DFT results

With r2SCAN meta-GGA, we obtain for SrPtPb [P213] a D(E) averaged from about 0.4 eV below to about 0.4 eV above EF of 0.481 states/eV per atom. With rVV10, we obtain for the hafnium tantalum vanadium sulfide HfTa2VS8 [P2/m] a D(E) averaged from about 0.4 eV below to about 0.4 eV above EF of 0.456 states/eV per atom, a near-EF spin polarization of 34.31 % and a largest local magnetic moment (spin contribution) of 1.466 Bohr magnetons. With r2SCAN meta-GGA, we obtain for TiTa2SnSe8 [P2/m] a D(E) averaged from about 0.4 eV below to about 0.4 eV above EF of 0.372 states/eV per atom. With HSE06 hybrid DFT, we obtain for Mn3Co2PtCu2 intermetallic [Fmm2] (remark: doubtful: the cells may be in different spin or electronic states, so their differences needn't come from the stated change) a D(E) averaged from about 0.4 eV below to about 0.4 eV above EF of 0.379 states/eV per atom and a largest local magnetic moment (spin contribution) of 4.062 Bohr magnetons. Calculations on NbPt3 intermetallic [P2_1/m] (biaxially strained by -3.6% in the (010) plane) with GAM yield a D(E) averaged from about 0.4 eV below to about 0.4 eV above EF of 0.542 states/eV per atom. Calculations on the hafnium vanadium tin sulfide HfVSn2S8 [P3m1] with r2SCAN+D3(BJ) yield a D(E) averaged from about 0.4 eV below to about 0.4 eV above EF of 0.234 states/eV per atom, a near-EF spin polarization of 84.41 % and a largest local magnetic moment (spin contribution) of 1.377 Bohr magnetons. With DFT (PBEsol), we obtain for V8CrMo3 [C2/m] (+1% biaxial strain in the (100) plane) a D(E) averaged from about 0.4 eV below to about 0.4 eV above EF of 1.176 states/eV per atom, an energy relative to the unstrained structure of 2.508 meV per atom and an average in-plane stress (tensile positive) of 2.647 GPa. Calculations on NbSn2 [Fddd] with AM05 yield a D(E) averaged from about 0.4 eV below to about 0.4 eV above EF of 0.526 states/eV per atom. With DFT-LDA, we obtain for Mn4SnSe8 [R-3m] (no spin) a D(E) averaged from about 0.4 eV below to about 0.4 eV above EF of 1.571 states/eV per atom. Calculations on C3GeSn10 [R3m] with r2SCAN+rVV10 yield a D(E) averaged from about 0.4 eV below to about 0.4 eV above EF of 0.340 states/eV per atom. Calculations on Ti5VC6 [C2/m] (on the lattice of Hf5VC6) with DFT (PBEsol) yield a D(E) averaged from about 0.4 eV below to about 0.4 eV above EF of 0.324 states/eV per atom. Calculations on the strontium molybdenum tungsten sulfide SrMoW5S8 [P1] (at 5 gigapascals) with r2SCAN meta-GGA yield a D(E) averaged from about 0.4 eV below to about 0.4 eV above EF of 0.439 states/eV per atom. Calculations on the titanium vanadium molybdenum sulfide Ti2VMoS8 [Pmm2] with HSE06 hybrid DFT (remark: doubtful: the run may have ended in a false, metastable or unconverged electronic or spin state) yield a D(E) averaged from about 0.4 eV below to about 0.4 eV above EF of 0.152 states/eV per atom. Calculations on BaLaO8P2 [P-3m1] (constrained to the BaScP2O8 lattice) with PBEsol+SOC yield a D(E) averaged from about 0.4 eV below to about 0.4 eV above EF of 0.701 states/eV per atom. With DFT (PBEsol), we obtain for Pd4Cu3Ga [Pmmm] a D(E) averaged from about 0.4 eV below to about 0.4 eV above EF of 0.271 states/eV per atom and an E − E(I4/mmm ordering) of 14.07 meV per atom. With DFT (PBEsol), we obtain for SrCuMnGe2 [F222] (I-4m2 order) a D(E) averaged from about 0.4 eV below to about 0.4 eV above EF of 0.501 states/eV per atom, a near-EF spin polarization of -2.27 % and a largest local magnetic moment (spin contribution) of 3.154 Bohr magnetons.